* ordered Cd$_{0.5}$Hg$_{0.5}$Se$_{0.25}$Te$_{0.75}$ (P3m1, #156), (11$\bar{2}$0) face, 6.8 Å film: GGA-PBEsol surface energy 0.2 J/m²
* Ge$_3$C (P6$_3$mc, #186), (10$\bar{1}$0) face, 15.6 Å film: LDA (remark: doubtful: it includes the strain energy of another functional's geometry) surface energy 0.5 J/m²
* B1 HfN, (001) face, 9.1 Å film: GGA-PBE surface energy 1.6 J/m²
* Mg2CdO3 (Immm), (010) surface, 6.7 Å film: GGA-PBE surface energy 0.6 J/m²
* TiMo$_2$S$_4$ (C2/m, #12), (010) face, 6.3 Å film: GGA-PBEsol surface energy 1.1 J/m²
* PbSnSe$_2$ (P4/nmm, #129), (100) face, 4.3 Å film: GGA-PBEsol (remark: doubtful: it includes the strain energy of another functional's geometry) surface energy 0.3 J/m²
* ZrNiSi$_2$ (Pmn2$_1$, #31), (100) face, 3.8 Å film: SevenNet-0 (machine-learned potential) surface energy 1.2 J/m²
* zinc-blende AlP (F$\bar{4}$3m, #216), (110) face, 9.7 Å film: LDA surface energy 1.1 J/m²
* ordered Na$_{0.5}$Li$_{0.5}$YSe$_2$ (C2/m, #12), (010) face, 4.1 Å film: GGA-PBEsol surface energy 0.6 J/m²
* ordered SrZr$_{0.5}$Ti$_{0.5}$O$_3$ (I4/m, #87), (100) face, 11.4 Å film: MACE-MPA-0+D3(BJ) (machine-learned potential) surface energy 1.3 J/m²
* tetragonal CsO$_2$, (001) face, 17.9 Å film: PBE+D3(BJ) (remark: doubtful: it includes the strain energy of another functional's geometry) surface energy 0.2 J/m²
* α-quartz BeF$_2$ (P3$_1$21, #152), (0001) face, 5.3 Å film: SevenNet-l3i5+D3(BJ) (machine-learned potential) surface energy 1.0 J/m²